With DFT (PBEsol), we obtain for a neutral As vacancy defect (VAs) in orthorhombic ordered GaP0.75As0.25 (Cmc2_1, no. 36) (32-atom cell) (remark: doubtful: the moment doesn't fit the electron count, so bands are partly filled on this k-mesh) a net spin moment of the cell of 0.700 μB and a largest spin moment on one atom of 0.070 μB.

With DFT (LDA), we obtain for a 2D sheet of tetragonal FeRhSe2 (P-4m2, no. 115) (3 layers) a work function of 4.28 eV.

Calculations on Al2SiGeO6 (P31m) with SevenNet-l3i5 (machine-learned potential) yield a bulk modulus of 125 GPa.

With DFT (r2SCAN), we obtain for Si substituting for Al in Pt2CuAl (P4/mmm) (1 in 8) a substitution energy of 1.28 eV.

With r²SCAN+D3(BJ)-ATM+SOC, we obtain for As substituting for Se in NbW3S6Se2 (Imm2) (1 in 4) a density of states within about 0.4 eV of the Fermi level of 0.388 states/eV per atom.

Calculations on tetragonal SrZn2Al6 (P4/mmm, no. 123) with AM05 (remark: doubtful) yield a density of states within about 0.4 eV of the Fermi level of 0.416 states/eV per atom.

Calculations on a substitutional Ag impurity at the Ru site (AgRu) (14-fold site) in tetragonal NbRu2RhAl2 (P4mm, no. 99) (1 in 8) with BEEF-vdW yield a substitution energy of 1.80 eV.

With CHGNet 0.3.0 (machine-learned potential), we obtain for a (010) slab of orthorhombic UAs2 (Pnma, no. 62) (7.6 Å film) a surface energy of 0.77 J/m².

With DFT (PBEsol), we obtain for a (100) slab of tetragonal LaBi3 (I4/mmm, no. 139) (7.1 Å film) (remark: doubtful) a density of states within about 0.2 eV of the Fermi level of 0.633 states/eV per atom.

With DFT (PBEsol), we obtain for a substitutional Ag impurity at the Au site (AgAu) in trigonal Mg3Au (P31m, no. 157) (1 in 18) a lattice constant a of 8.052 Å, a lattice constant c of 8.462 Å, a mean distance from the doped site to its 11 nearest neighbours of 2.941 Å and a change in volume per atom of 0.185 %.

Calculations on Pb substituting for Ge (site 1 of 3) in RhGe4 (P3121) (1 in 24) with MACE-MPA-0 (machine-learned potential) yield a substitution energy of 0.70 eV.

Calculations on monoclinic CoPtAl2 (P2_1, no. 4) with hybrid DFT (HSE06) yield a net magnetic moment of 0.29 μB per atom.